At the DD-r²SCAN level, the Ge_Zr defect in monoclinic zirconium oxide (net spin 1 μB at charge -1 and 0 μB at charge -2) (remark: one charge is never the lowest (negative U); the host also self-traps holes; such values missed their lab check) shows an emission width at 0 K (hole capture at charge -2) of 0.60 eV.

At the r²SCAN+rVV10 level, HCl on a free-standing MoS2 monolayer (coverage 0.72 per nm², intact) shows a shortest hydrogen bond (Cl-H···S, from the adsorbate's H to the acceptor) of 2.45 Å and a largest change in Cl-H bond length on adsorption of 0.010 Å.

According to scalar-relativistic CCSD(T), an isolated pair of neutral As and Sb atoms (lowest electronic state found, relative to the separate atoms) (remark: not checked against measurements) has an interaction energy (1.4 Å apart) of 32.50 eV, an interaction energy (1.5 Å apart) of 20.30 eV, an interaction energy (1.6 Å apart) of 11.94 eV, an interaction energy (1.8 Å apart) of 2.414 eV, an interaction energy (2 Å apart) of -1.636 eV and an interaction energy (2.2 Å apart) of -2.968 eV.

At the RPBE//rev-vdW-DF2 level, the CH3O(ads) layer on HfSi(210) (Si-term., b < c < a) (1.07 nm² cell) (remark: not checked against measurements; the surface itself rearranges; may be far too high, as forms that rebuild the surface were set aside) shows a mean formation energy per adsorbate (15.0 per nm², against CH4(g), H2O(g) and H2(g)) of 2.28 eV.

At the ωB97M-V//ωB97X-D3(BJ) level, the Hf(NH2)2⁺ + NH2 dissociation channel of isolated Hf(NH2)3⁺ (remark: not checked against measurements) shows a dissociation energy at 0 K of 4.85 eV.

According to rev-vdW-DF2, O2 adsorbate on TiN(111) with a mixed O/O-H termination (2:1) that completely fills the next-layer N sites (coverage 1.08 per nm², reacted: O2H (with H from the surface, on Ti)) (remark: not checked against measurements; an idealized termination; other products may be lower) has a reactive adsorption energy from the gas (negative if exothermic) of -2.48 eV.

According to DFT (r2SCAN), a free-standing 0.76 nm thick (100) film of Rh in Fm-3m (4 atomic layers, with 6.9 O atoms/nm² adsorbed in an ordered layer on the top face) has a relaxed interlayer spacing (layers 1 and 2 from the top) of 1.942 Å, a relaxed interlayer spacing (layers 2 and 3 from the top) of 1.888 Å and a relaxed interlayer spacing (layers 3 and 4 from the top) of 1.821 Å.

According to scalar-relativistic r²SCAN, an isolated pair of neutral Si and Bi atoms (lowest electronic state found, classical scattering by the repulsive part of the potential, Si striking Bi at rest, by laboratory energy) (remark: not checked against measurements) has a nuclear stopping cross section (at 113 eV) of 103 eV Å², a nuclear stopping cross section (at 340 eV) of 189 eV Å², a nuclear stopping cross section (at 1134 eV) of 336 eV Å² and a nuclear stopping cross section (at 3403 eV) of 502 eV Å².

According to r²SCAN+rVV10, the reaction [C4H12NSi]* + Ru(tmm)(CO)3 → [C4H12NSi]Ru(tmm)(CO)2* + CO (Ru(tmm)(CO)3 = tricarbonyl(trimethylenemethane)ruthenium) at a full inhibitor layer of bis(dimethylamino)dimethylsilane (bound by SiMe2(NMe2)2 + H* → SiC4H12N* + C2H7N; 2.0 per nm²), less one molecule per cell, on a-TiO2 with an OH site density of 4.1 sites/nm² (1.46 nm² cell) (remark: not checked against measurements; one patch of a glass that a learned potential made) has a reaction energy (from the separated reactants to the adsorbed products) of 0.95 eV and a reaction energy (from the separated reactants to the separated products) of 1.22 eV.

According to hybrid DFT (HSE06), Cu on In's site in bixbyite In2O3 in Ia-3 (charge 0, spin 1, on the In site with 6 O at a mean 2.18 Å, about S6 symmetry, nucleus: O with 1 Cu at 2.06 Å and 3 In at 2.16 to 2.22 Å, 2.06 Å from the atom with the most spin, mean of 6 alike) has a net p spin on the atom (in its PAW sphere) of 0.131 electrons.

According to ωB97M-V/SMD//B3LYP-D4, the aqueous cleavage of the Al-O bond of Al(OH)2(H2O)-OSi(OH)3 (a cluster model of a silicate of Al) by oxalic acid (3 further explicit waters, etchant at 1 mol/L, a path on which the metal first binds the new group) (remark: this method missed its lab check; includes the metal's uptake of water; the metal may hold too few waters; forms with a further bridge, which can be much lower, were left out) has a Gibbs energy of the reactant complex relative to the separated reactants (25 °C) of -17.1 kJ/mol, a Gibbs energy of the first transition state relative to the separated reactants (Al-O forms, 25 °C) of 8.1 kJ/mol, a Gibbs energy of the first intermediate relative to the separated reactants (with the bond whole and a new group other than water on the metal, 25 °C) of -48.1 kJ/mol, a Gibbs energy of the second transition state relative to the separated reactants (Al-O forms, 25 °C) of -21.2 kJ/mol, a Gibbs energy of the second intermediate relative to the separated reactants (with the bond whole and a new group other than water on the metal, 25 °C) of -94.5 kJ/mol and a Gibbs energy of the third transition state relative to the separated reactants (H transfer, 25 °C) of -49.5 kJ/mol.

At the HSE06+rVV10 on r²SCAN+rVV10 geometries level, one Zr atom on free-standing graphene with a divacancy whose 4 rim atoms each carry one H (remark: the same calculation in r2SCAN+rVV10 missed its lab check) shows an energy relative to the free atom (at the transition state for passing through) of -2.16 eV and an energy relative to an adatom on the pristine sheet (at the transition state for passing through) of -0.15 eV.